Computed values

Task: estimate the DFT (PBEsol) result for 2H-YCuO2 (P63/mmc) (at 12 GPa) (remark: doubtful).
Answer: hole effective mass m$_{h}$* harmonically averaged over directions 6.218 m₀

Task: estimate the DFT (PBE) result for MgZn5Se6 (R3).
Answer: hole effective mass m$_{h}$* harmonically averaged over directions 0.303 m₀

Q: What does DFT (PBE) give for Ge7Si3 (R3m)?
A: The hole effective mass m$_{h}$* harmonically averaged over directions is 0.069 m₀, the Hill shear modulus is 51.44 GPa, the Young's modulus (Voigt–Reuss–Hill average) is 123.6 GPa, the elastic stiffness coefficient c$_{11}$ is 144.5 GPa and the elastic stiffness coefficient c$_{12}$ is 35.26 GPa.

Task: estimate the rev-vdW-DF2 result for ordered AlSe$_{0.5}$S$_{0.5}$ (P3m1) (at 4.5 GPa).
Answer: hole effective mass m$_{h}$* harmonically averaged over directions 0.398 m₀

Q: What does DFT (PBE) give for GaAlP2 (P3m1) (+2.4% biaxial strain in the (11-20) plane, other dimensions held)?
A: The hole effective mass m$_{h}$* harmonically averaged over directions is 0.279 m₀, the E$_{strained}$ − E$_{unstrained}$ is 13.69 meV per atom and the direction-averaged in-plane stress σ$_{ip}$ (positive for tension) is 4.263 GPa.

Q: What does mBJ give for Hf$_{5}$SiN$_{8}$ (I$\bar{4}$)?
A: The hole effective mass m$_{h}$* harmonically averaged over directions is 6.364 m₀.

Task: estimate the DFT (PBE) result for BaPbSn$_{2}$O$_{6}$ (Amm2) (+1% biaxial strain in the (001) plane, other dimensions held) (remark: doubtful).
Answer: hole effective mass m$_{h}$* harmonically averaged over directions 1.454 m₀

Q: What does DFT (r2SCAN) give for ordered Hf$_{0.25}$Zr$_{0.75}$O$_{2}$ (P$\bar{4}$m2) (+0.8% biaxial strain in the (001) plane) (remark: doubtful)?
A: The hole effective mass m$_{h}$* harmonically averaged over directions is 1.473 m₀.

Q: What does DFT (r2SCAN) give for Rb3Sb (Fm-3m) (at 2 GPa)?
A: The hole effective mass m$_{h}$* harmonically averaged over directions is 0.885 m₀.

Task: estimate the DFT (LDA) result for ordered CuIn$_{0.5}$Al$_{0.5}$O$_{2}$ (Imm2) (remark: doubtful).
Answer: hole effective mass m$_{h}$* harmonically averaged over directions 3.879 m₀

Task: estimate the TASK result for wurtzite BP (P63mc).
Answer: hole effective mass m$_{h}$* harmonically averaged over directions 0.296 m₀

Task: estimate the DFT (PBE) result for CaCO$_{3}$ (calcium carbonate) (Pnma) (+1% uniaxial strain along [001]) (remark: doubtful).
Answer: hole effective mass m$_{h}$* harmonically averaged over directions 2.829 m₀

Task: estimate the DFT (LDA) result for Ge4S2SeTe (Pm) (-1% biaxial strain in the (001) plane).
Answer: hole effective mass m$_{h}$* harmonically averaged over directions 0.530 m₀

Task: estimate the GFN1-xTB (tight binding) result for ordered Si$_{0.5}$Ge$_{0.5}$ (Imm2) (+1.6% uniaxial strain along [100], other dimensions held) (remark: doubtful: the gap is so narrow that the bands may be inverted).
Answer: hole effective mass m$_{h}$* harmonically averaged over directions 0.183 m₀

Q: What does DFT (r2SCAN) give for TiSiC$_{2}$ (P6$_{3}$mc)?
A: The hole effective mass m$_{h}$* harmonically averaged over directions is 0.690 m₀.

Task: estimate the DFT (LDA) result for ordered Sn$_{0.1}$Si$_{0.4}$Ge$_{0.5}$ (I$\bar{4}$) (+0.8% uniaxial strain along [001]).
Answer: hole effective mass m$_{h}$* harmonically averaged over directions 0.148 m₀, E$_{strained}$ − E$_{unstrained}$ 0.483 meV per atom and uniaxial stress σ (positive in tension) 0.887 GPa

Q: What does DFT (r2SCAN) give for Li$_{3}$NbS$_{4}$ (P$\bar{4}$3m)?
A: The hole effective mass m$_{h}$* harmonically averaged over directions is 2.072 m₀.

Q: What does WC give for GeSiS4 (I-4) (+1.2% uniaxial strain along [110]) (remark: doubtful)?
A: The hole effective mass m$_{h}$* harmonically averaged over directions is 1.150 m₀.

Task: estimate the DFT (PBEsol) result for InPb$_{2}$VO$_{6}$ (Amm2) (on the lattice of ScPb2VO6).
Answer: hole effective mass m$_{h}$* harmonically averaged over directions 0.479 m₀

Q: What does DFT (PBE) give for Ge$_{3}$HfSn$_{2}$O$_{9}$ (P4mm)?
A: The hole effective mass m$_{h}$* harmonically averaged over directions is 1.703 m₀.

Task: estimate the DFT (LDA) result for ordered AlTe$_{0.25}$Se$_{0.5}$S$_{0.25}$ (P3m1) (-0.8% uniaxial strain along [1-100]).
Answer: hole effective mass m$_{h}$* harmonically averaged over directions 0.305 m₀

Q: What does DFT (PBEsol) give for Pb3S2Se (I4/mmm) (+1.6% biaxial strain in the (001) plane)?
A: The hole effective mass m$_{h}$* harmonically averaged over directions is 0.149 m₀.

Task: estimate the DFT (PBEsol) result for HgZrTa$_{2}$O$_{8}$ (Cm) (remark: doubtful).
Answer: hole effective mass m$_{h}$* harmonically averaged over directions 2.152 m₀

Task: estimate the PBE+D3 result for ordered BiSbSe$_{1.5}$Te$_{1.5}$ (R3m) (remark: doubtful: the gap is so narrow that the bands may be inverted).
Answer: hole effective mass m$_{h}$* harmonically averaged over directions 0.127 m₀